[r2SCAN0] Al2GaN4Sc (P3m1), -0.5% uniaxial strain along [0001]: calculated minimum direct energy gap = 5.365 eV
[HSE06] In3Ga2As4P (R3m): calculated minimum direct energy gap = 0.534 eV
[LDA] half-Heusler TiCoAs (F-43m), at 16 GPa: calculated minimum direct energy gap = 2.320 eV
[WC] Ba2O6TlV (Fm-3m): calculated minimum direct energy gap = 1.475 eV